According to r2SCAN, Cs5Au4Br in Immm has a formation energy of -0.65 eV per atom.

According to r2SCAN, Na2CeMgS4 in P2/m has a formation energy of -1.74 eV per atom.

According to r2SCAN+rVV10, RbAcS2 in R-3m has a formation energy of -2.18 eV per atom.

At the r2SCAN+rVV10 level, Cs2NaNdI6 in Fm-3m shows a formation energy of -1.68 eV per atom.

At the r2SCAN level, FeNi5Pt6 in Cmmm shows a formation energy of -0.19 eV per atom.

At the r2SCAN level, Y6Mg23Sn in Fm-3m shows a formation energy of -0.14 eV per atom.

According to r2SCAN+rVV10, TbPuPBr2 in P3m1 has a formation energy of -1.90 eV per atom.

At the r2SCAN level, Mn4Rh5Zn in P4/mmm shows a formation energy of -0.43 eV per atom.

At the r2SCAN level, Y3Mg3Pt2Al in P-62m shows a formation energy of -0.73 eV per atom.

At the r2SCAN level, Sc4Mo2Al3C3 in C2/c shows a formation energy of -0.55 eV per atom.

At the r2SCAN level, LaPt4Zn6 in P-6m2 shows a formation energy of -0.68 eV per atom.

At the r2SCAN level, Na3Tm2ScS6 in C2/m shows a formation energy of -2.11 eV per atom.

According to r2SCAN, Y2Ni12As7 in P-6 has a formation energy of -0.55 eV per atom.

At the r2SCAN level, MgIn3 in P4/mmm shows a formation energy of -0.05 eV per atom.

According to r2SCAN, Rb4Au7Sn2 in R-3m has a formation energy of -0.39 eV per atom.

At the r2SCAN level, Mg2ZnF6 in P-3m1 shows a formation energy of -3.35 eV per atom.